Computed values

DFT (PBEsol) predicts that triclinic lanthanum gadolinium aluminum telluride (LaGd2Al3Te6) in P1 has a mean distance from Gd to its 9 nearest neighbours of 3.173 Å.